r2SCAN gives the (11-20) surface of LiBaP [P63/mmc] (6.7 Å film) a surface energy per unit area of 0.9 J/m². r2SCAN predicts that a sheet of PtTeSe4 has an IP of 5.2 eV. r2SCAN gives In2AlGa2As4Sb [Cm] a CBM effective mass of 0.04 mₑ. r²SCAN+D3(BJ) predicts that the (110) surface of La2AgP2O [C2/m] (12.1 Å film) has an IP of 3.1 eV. PBEsol gives a (10$\bar{1}$0) thin film of VNi$_3$ (about 8 Å thick, with Pd for the outermost Ni) an E$_{vac}$ − E$_F$ of 5.0 eV. PBEsol gives the GeSi$_3$C(11$\bar{2}$0) surface [R$\bar{3}$m] (7.2 Å film) a surface energy per unit area of 1.1 J/m². PBEsol predicts that a neutral P vacancy (site 2 of 3) in GaAlPSb [P3m1] (48-atom cell, from the pure elements) (remark: doubtful) has an E$_{form}$ of 2.2 eV. PBEsol predicts that a neutral Y vacancy in Y$_3$CoAlS$_7$ [P6$_3$] (24-atom cell) has a mean radial shift ⟨Δr⟩ of the defect's first neighbours (negative if inward) of 0.053 Å and a greatest distance moved by any host atom of 0.328 Å. HSE06 gives BaFeN$_3$ [C2/m] (remark: doubtful) a calculated E$_g$ of 0.3 eV. HSE06 predicts that CdGaNO [Pca2$_1$] has a mean atomic volume of 13 A^3/atom. PBEsol+SOC predicts that UPtGa [P$\bar{6}$2m] has a DOS within ~0.4 eV of E$_F$ of 1.701 states/eV per atom, a largest local spin magnetic moment μ$_{spin}$ of 1.603 Bohr magnetons and a largest single-atom μ$_{orb}$ (magnitude) of 1.825 Bohr magnetons. PBEsol predicts that a neutral Sc vacancy (4-fold site) in Sc5CuS8 [F-43m] (28-atom cell) has a calculated largest energy gap near the Fermi level of 1.109 eV and a calculated HOMO-LUMO energy gap ΔE$_{HL}$ of 0.000 eV. r²SCAN+rVV10 gives a neutral O vacancy (site 1 of 3) in CaPbHf2O6 [Imm2] (40-atom cell, from the pure elements) an E$_{form}$ of 6.5 eV. r2SCAN predicts that La$_2$Ir$_5$Ni$_5$ [Pmmm] has a DOS within ~0.4 eV of E$_F$ of 0.889 states/eV per atom. r2SCAN predicts that Ga3Al2AsNP3 [C2221] (remark: doubtful) has a hole effective mass m$_h$* harmonically averaged over directions of 0.879 mₑ. PBEsol predicts that the (110) surface of Al2GeS [I-42d] (7.9 Å film) has a surface energy per unit area of 0.7 J/m². r²SCAN+D3(BJ) predicts that a Se substitutional on Br in NbBr$_2$I$_2$ [Immm] (1 in 12) has a cell parameter a of 7.690 Å, a length of lattice vector b of 8.599 Å, a c lattice constant of 9.943 Å, an average nearest-neighbor distance at the doped site of 2.294 Å and a change in average atomic volume of 0.066 %. PBE0 predicts that V(Ga)[0] in ordered In₀.₂₅Ga₀.₂₅Al₀.₅P [No. 160] (32-atom simulation cell) (remark: doubtful: the moment doesn't fit the electron count, so bands are partly filled on this k-mesh) has a calculated largest energy gap near the Fermi level of 0.970 eV, a calculated HOMO-LUMO energy gap ΔE$_{HL}$ of 0.000 eV, a total magnetization of the cell of 1.5 Bohr magnetons and a largest local spin magnetic moment μ$_{spin}$ of 0.316 Bohr magnetons. r2SCAN predicts that a neutral Li interstitial in Sc2IrInO8 [Cmmm] (24-atom cell) has a DOS within ~0.4 eV of E$_F$ of 0.403 states/eV per atom. HISS gives the SrZnGa(0 1 0) surface [Imm2] (11.3 Å film) (remark: doubtful: it includes the strain energy of another functional's geometry) a surface energy per unit area of 0.8 J/m². r2SCAN predicts that a Ba substitutional on La in La$_2$PdCu$_3$As$_4$ [P$\bar{4}$m2] (1 in 8) has a DOS within ~0.4 eV of E$_F$ of 0.329 states/eV per atom. r2SCAN gives Ba3Zn4Ge2 [C2/m] a cell parameter a of 12.48 Å, a length of lattice vector b of 4.414 Å and a c lattice constant of 9.170 Å. HSE06 predicts that the Ta$_4$W$_5$(10$\bar{1}$0) surface [P$\bar{3}$m1] (7.8 Å film) (remark: doubtful: it includes the strain energy of another functional's geometry) has a surface energy per unit area of 3.7 J/m². r2SCAN predicts that neutral tungsten on the manganese site in NbWMn₄ [F-43m, No. 216] (24-atom simulation cell) has a DOS within ~0.4 eV of E$_F$ of 0.973 states/eV per atom, a DOS spin polarization near E$_F$ of 31.71 %, a total magnetization of the cell of 24.29 Bohr magnetons and a largest local spin magnetic moment μ$_{spin}$ of 1.963 Bohr magnetons.